DFT results

Compound, System, Functional, Remark, ¹¹⁵In NQCC (C_Q) [MHz]
a-InGaZnO4 model prepared by cooling at 3 K/ps, "In atom (bonded to 5 O at 2.11 to 2.18 Å), pristine structure from quench run 3", r2SCAN with semicore states, "such values missed their lab check, which had only other elements; a learned potential made the glass", 124